Calculated properties

| crystal | symmetry | case | functional | remark | result | observed |
|---|---|---|---|---|---|---|
| perovskite modification of NaTaO3 | - | orthorhombic Amm2 film, (001) epitaxy, isotropic in-plane strain +2%, pseudocubic b ≥ a | DFT (LDA) | not checked against measurements; its symmetry isn't settled | lattice constant a 3.923 Å; lattice constant b 3.923 Å; lattice constant c 3.818 Å; volume per formula unit 58.78 Å³; mean bond angle at the anions that join octahedra 158.6 degrees | - |
| vacancy-compensated Eu-doped Pca2₁ ZrO2, Eu on 12.5% of cation sites and vacancies on 3.12% of O sites | - | unstressed, disorder represented by a single Zr28Eu4O62 quasirandom cell | DFT-PBEsol | not checked against measurements; a more distorted form of the stress-free polar phase is lower | lattice constant a 5.282 Å; lattice constant b 5.101 Å; lattice constant c 5.157 Å | - |
| wurtzite-structure ZnS with 33.3% of its cation sites occupied by Cd | - | unstressed, disorder represented by a single Zn32Cd16S48 quasirandom cell | DFT-r2SCAN | not checked against measurements | lattice constant a 3.922 Å; lattice constant c 6.418 Å | - |
| C14 YOs2 | P6_3/mmc | - | DFT-PBEsol | the lattice has imaginary phonons at 295 K in one or more functionals | lattice constant a 5.2602 Å; lattice constant c 8.784 Å | a = 5.307, c = 8.786 Å (MgZn2 type (C14)) |
| Ce-doped zinc-blende ZnO (4.17% of cation sites) with 4.17% compensating cation vacancies | - | unstressed, disorder represented by a single Zn44Ce2O48 quasirandom cell | DFT (LDA) | not checked against measurements | lattice constant a 4.493 Å | - |
| ZnO in the flat-layer P6_3/mmc-type hexagonal structure (planarity imposed), 25% of cation sites occupied by Be | - | epitaxially strained to the (0001) plane of the wurtzite phase at +2% biaxial strain, single Zn36Be12O48 SQS | r2SCAN+rVV10 | not checked against measurements | lattice constant a 3.150 Å; lattice constant c 4.790 Å | - |
| polar Pca2₁ phase of ZrO2 doped with C on 3.12% of anion sites and compensated by vacancies on 3.12% of O sites | - | no external stress, supercell composition Zr32C2O60 | r2SCAN+rVV10 | not checked against measurements | lattice constant a 5.244 Å; lattice constant b 5.088 Å; lattice constant c 5.106 Å | - |
| lanthanum-substituted HfO2 in the ferroelectric o-phase (Pca21) with a cation doping level of 12.5%, a compensating vacancy concentration of 3.12% of O sites and sequential dopant filling of adjacent (001) cation layers | - | no external stress, supercell composition Hf28La4O62 | DFT-r2SCAN | not checked against measurements; the polar phase is strongly distorted | lattice constant a 5.265 Å; lattice constant b 5.128 Å; lattice constant c 5.133 Å | - |